Bi2Sb2Te3Se3 in R3m, No. 160 / HSE06+D3 / formation energy: -0.28 eV atom⁻¹
CsAlSe2 in C2/c / r2SCAN+rVV10 / theoretical density: 3.97 g/cc / signed distance to the hull of all other phases (positive above): -99 meV per atom / cohesive energy: 3.87 eV atom⁻¹